Computed values

A pair made of a hydrogen interstitial and substitutional carbon on the oxygen site in monoclinic ZrO2 (charge 0, spin 1/2, on the O site with 3 Zr at a mean 2.09 Å, about C1 symmetry, nucleus: Zr with 6 O at 2.10 to 2.24 Å, 1 C at 2.21 Å and 1 H at 2.25 Å, 2.21 Å from the atom with the most spin) was studied in r2SCAN on HSE06 geometries (remark: this charge is never the stable one; the isotropic part lacks core polarization; in a test radical the isotropic part was over 25% off the all-electron value), where its axial ⁹¹Zr hyperfine coupling b (A∥ = a + 2b) equals -4.44 MHz.